DFT results

Hf$_{5}$Si$_{3}$B [P6$_{3}$/mcm] | r²SCAN, with independent particles | film's extinction coefficient k at 365 nm: 2.61 | film's refractive index n at 365 nm: 2.89
Ca$_{4}$Nd$_{2}$Sn$_{2}$CO [P4/mmm] | r²SCAN, with independent particles | film's extinction coefficient k at 365 nm: 2.41 | film's refractive index n at 365 nm: 2.83
Ti$_{2}$TaRe$_{3}$ [Cmmm] | r²SCAN, with independent particles | film's extinction coefficient k at 365 nm: 2.67 | film's refractive index n at 365 nm: 4.15
CuRuSe4 [P21/c] | r²SCAN, with independent particles | film's extinction coefficient k at 365 nm: 2.16 | film's refractive index n at 365 nm: 3.06
CaMgSi [Pnma] | r²SCAN with the gap of HSE06, with independent particles | film's extinction coefficient k at 365 nm: 3.19 | film's refractive index n at 365 nm: 2.64
Ag$_{2}$HgGeTe$_{4}$ [I$\bar{4}$] | r²SCAN+rVV10 with the gap of HSE06, with independent particles | film's extinction coefficient k at 365 nm: 1.29 | film's refractive index n at 365 nm: 2.87
Sc$_{3}$Rh$_{4}$In [Im$\bar{3}$m] | r²SCAN, with independent particles | film's extinction coefficient k at 365 nm: 1.72 | film's refractive index n at 365 nm: 3.15
Sc$_{2}$Ti$_{3}$O$_{9}$ [Cmcm] | r²SCAN with the gap of HSE06, with independent particles | film's extinction coefficient k at 365 nm: 0.00 | film's refractive index n at 365 nm: 2.32